Computed values

- self-adatom on Mo(110) precovered with 8.9 C atoms nm⁻², 1.12 nm² surface supercell: rev-vdW-DF2 (remark: the surface itself rearranges; the layer rearranges into a lower form than its reference; may include a further rebuilding of the surface) nearest-neighbour distance from adsorbate Mo to surface Mo 2.47 Å